DFT results

compound; symmetry; case; method; remark; result
YTaN2; R-3m; -; r2SCAN; -; "density of states within about 0.2 eV of the Fermi energy 0.327 states/eV per atom; average Fermi velocity 6.312 10⁵ m/s; Drude plasma energy ħω_p averaged over directions 5.867 eV; intraband plasma energy for polarisation parallel to the basal plane 6.305 eV; bare c-axis plasma frequency ωp,c 4.872 eV; ⟨ρλ⟩ (orientational average) 10.62 10⁻¹⁶ Ω m²"
zirconium dioxide; C2/m, monoclinic; -; r2SCAN; -; average of the 6 shortest interatomic distances from the Zr site 2.106 Å
Hf2NbS3Te3; P3m1; -; r²SCAN+rVV10; -; average volume per atom 25 Å3/atom
KIrSe2; P-3m1; -; PBEsol; doubtful; "orientationally averaged electronic relative permittivity εr,∞ 10.36; direction-averaged n(0) 3.219"
Ba4Se3SI4; C2; -; r2SCAN; -; "mh* (harmonic average over directions) 1.079 mₑ; maximum phonon frequency at Γ (simulation cell) 381.9 cm-1; mixing enthalpy with respect to C2/m BaSI and C2/m BaSeI 4.455 meV per atom"
GaNiSc₂; P4/mmm, tetragonal; -; PBEsol; -; enthalpy of formation -0.6 eV/atom
Nb₅Si; Cmmm, orthorhombic; constrained to the Nb₅Ga lattice; PBEsol; -; density of states within about 0.2 eV of the Fermi energy 0.915 states/eV per atom
In₄GaAsBi₄; Imm2, orthorhombic; -; PBEsol; -; average volume per atom 35 Å3/atom
VTaSc₆O₂; Fm3̄m, cubic; -; HSE12s; "doubtful: the run may have ended in a false, metastable or unconverged electronic or spin state; without LO-TO splitting"; maximum zone-center phonon frequency (no LO-TO splitting) 368 cm-1
AlGaY₂N₄; I4̄, tetragonal; constrained to the In₂GaAlN₄ lattice; PBEsol; -; conduction-band effective mass 0.72 mₑ
Sn₂SiGeO₈; I4̄m2, tetragonal; -; SevenNet-0 (machine-learned potential); -; enthalpy of formation -1.8 eV/atom
scandium(III) telluride; P2₁/m, monoclinic; -; vdW-DF; -; enthalpy of formation -1.3 eV/atom